First-principles data

formula, space group, method, bulk modulus [GPa]
Ru4Sc11, No. 225, r²SCAN, 97
Mn2V3O8, Pca21, r2SCAN+U, 139
BaLiSb, No. 194, r2SCAN+rVV10, 34
dihafnium selenide (Hf2Se), No. 194, r2SCAN+rVV10, 128
In5NiPu, No. 123, r²SCAN, 72
As7Ge4InRb2, No. 11, r2SCAN+rVV10, 27
Ca14CuHgO16, No. 47, r2SCAN+U, 115
D019 InTi3, No. 194, GGA-PBEsol, 118
CuInSnSe4, I-4, r2SCAN+rVV10, 37
In4SbTe3, No. 221, r2SCAN+rVV10, 53
β-chromium arsenate, -, r²SCAN, 109
lithium gallium selenide (LiGaSe2), No. 122, r²SCAN, 40
CrGeNb, No. 189, r2SCAN+rVV10, 146
BaSi2O5, Cmce, r²SCAN, 121
Cd2MgTe4Zn, No. 121, r²SCAN, 42
AcGe2, No. 141, r²SCAN, 66
B20 RuGe, P213, GGA-PBEsol, 197
As2Rb2Si, No. 72, r²SCAN, 21
Ca2CuGe4Ru3, No. 115, r²SCAN, 102
SSiTe, No. 14, r²SCAN, 9
LaN3V, No. 12, r²SCAN, 119
Ge3Sc4, No. 220, r²SCAN, 87
chalcopyrite BCuSe2, -, r2SCAN+rVV10, 101
As2CdSn2, No. 141, r²SCAN, 51